1. Se2 Te4 Ti2 Zr1 in P3m1, +1.6% biaxial strain parallel to (0001): rVV10 cell volume per atom 29 A^3/atom
2. B4 C1 Cl6 O1 in R3m, under 1.5 GPa: BEEF-vdW calculated energy band gap 4.1 eV